{"compound": "intermetallic CrRu3", "space_group": "Pm-3m", "system": "+2.4% axial strain in the [001] direction", "method": "BEEF-vdW", "calculated energy gap [eV]": 0.00}
{"compound": "AsS2", "space_group": "C2/m", "system": "in the unit cell of SbS2", "method": "HSE06+D3", "calculated energy gap [eV]": 1.62}
{"compound": "intermetallic Ag5Mg3", "space_group": "C2/m", "method": "HSE03", "calculated energy gap [eV]": 0.00}
{"compound": "zirconium tin telluride ZrSnTe4", "space_group": "Cmc21", "system": "pressure: 1.5 GPa", "method": "rev-vdW-DF2", "calculated energy gap [eV]": 0.00}
{"compound": "beryllium zinc selenide BeZnSe2", "space_group": "P1", "method": "HSE", "calculated energy gap [eV]": 3.48}
{"compound": "Pd8SbP2", "space_group": "C2/m", "system": "under biaxial strain of -0.75% in the (100) plane", "method": "HSE", "calculated energy gap [eV]": 0.00}
{"compound": "zinc tin chloride ZnSnCl6", "space_group": "R-3", "system": "under biaxial strain of +3% in the (0001) plane", "method": "HSE", "calculated energy gap [eV]": 3.07}
{"compound": "intermetallic AuNiSn", "space_group": "P-62m", "system": "under biaxial strain of +1.6% in the (11-20) plane", "method": "HSE", "calculated energy gap [eV]": 0.00}